First-principles data

r2SCAN+D4 gives WMo2Se6 (Cm) an atomic volume of 21 Å³/atom.
r²SCAN predicts that Rh6IrB3 (Cmc21) has a ΔE_f of -0.2 eV per atom.
r2SCAN+U gives double perovskite Ba2NiOsO6 a crystallographic density D_x of 7.88 g/cm^3 and a N(E_F) of 0.60 per eV per atom.
PBE predicts that BaLa2CrTe5 (I4/mcm) has a ΔE_f of -1.2 eV per atom.
HSE06 gives La3Au3Bi4 (I-43d) a theoretical minimum direct energy gap of 0.80 eV.
r2SCAN+U gives LiTiO2 (I41/a) a maximum atomic magnetic moment μ_max of 0.67 μ_B and a magnetic polarization J of 0.00 T.
PET-OMat, by classical dynamics at 300 K predicts that LiOsMoO6 (P42nm) (temperature: 1600) has a coefficient of linear thermal expansion (CLTE) at 300 K from MD simulations using a universal machine-learning potential of 12.3 ×10⁻⁶ K⁻¹.
r2SCAN+rVV10 predicts that tungstyl chloride (WO2Cl2) (Fmm2) has a net magnetic moment μ of 0.0 μ_B/atom.